First-principles data

Within DFT (LDA), H6Na5Rb (No. 189) is found to have a mean atomic volume of 15 Å³/atom.
InAl4P5 (R3m) was studied in DFT-PBEsol, where its bulk modulus B equals 82 GPa.